First-principles data

[MACE-MPA-0 (machine-learned potential)] LaIr3 (R-3m), +3% uniaxial strain along [1-100]: volume per atom = 19.1 A^3/atom
[rev-vdW-DF2] tetragonal ordered PbS₀.₅Se₀.₅ (P4/mmm, #123): volume per atom = 27.9 A^3/atom
[CHGNet 0.3.0 (machine-learned potential)] SnSi3Ge4 (Amm2), -2% biaxial strain in the (001) plane: frequency of the lowest Γ-point optical mode (negative values denote imaginary frequencies) = 30.23 1/cm
[LAK] monoclinic NbTa₅N₃ (Cm, #8), +2% (001) biaxial strain, out-of-plane dimension fixed: DOS near E_F (about ±0.2 eV) = 0.333 states/eV per atom
[Tersoff (force field)] trigonal ordered Ge₀.₆₂₅Si₀.₃₇₅ (P3m1, #156): volume per atom = 21.6 A^3/atom
[r²SCAN] tetragonal ordered GaP₀.₅Sb₀.₅ (P-4m2, #115) (remark: without LO-TO splitting): highest-frequency Γ mode without LO–TO splitting = 329 1/cm
[rev-vdW-DF2] orthorhombic MoW₂Si₆ (C222, #21), biaxial ε_∥ = +1%, (001) plane: total energy per atom referenced to zero strain = 3.246 meV/atom, mean in-plane normal stress in the tension-positive convention = 3.853 GPa
[PBE] monoclinic NbTaLu₂O₈ (P2, #3), biaxial ε_∥ = +2.4%, (010) plane: unit cell dimension a = 5.211 Å, b-axis length = 5.322 Å, cell length c = 5.392 Å, density ρ = 8.392 g/cm³, ⟨d_NN⟩ = 1.989 Å, shortest Nb–neighbor distance in the first coordination shell = 1.871 Å
[PBE] tetragonal CuSmYO₄ (I4mm, #107): volume per atom = 12.9 A^3/atom
[PBE] hexagonal SnTa₃Se₆ (P6₃/mcm, #193): density ρ = 7.738 g/cm³, ⟨d_NN⟩ = 2.648 Å, unit cell dimension a = 6.055 Å, cell length c = 15.35 Å, mean Se-site bond distance (CN = 3) = 2.617 Å
[PBE] orthorhombic PdB₃P₃ (Amm2, #38): density ρ = 3.363 g/cm³, ⟨d_NN⟩ = 1.838 Å, unit cell dimension a = 4.128 Å, b-axis length = 9.740 Å, cell length c = 5.693 Å, mean Pd-site bond distance (CN = 4) = 2.307 Å
[PET-OMAD-S+D3(BJ) (machine-learned potential)] YInAl2N4 (R3m): frequency of the lowest Γ-point optical mode (negative values denote imaginary frequencies) = 102.0 1/cm
[WC] trigonal Co₉TiTa₂ (P-3m1, #164): DOS near E_F (about ±0.4 eV) = 1.197 states/eV per atom
[PBE0] rhombohedral GaBiS₃ (R3c, #161), pressure: 0.5 GPa: calculated bandgap = 2.07 eV
[MS2] P, sheet: EA = 3.98 eV
[PBE] Rb6O2ClI (P4/mmm): density ρ = 3.347 g/cm³, ⟨d_NN⟩ = 3.018 Å, unit cell dimension a = 5.598 Å, cell length c = 11.19 Å, mean Rb-site bond distance (CN = 2) = 2.799 Å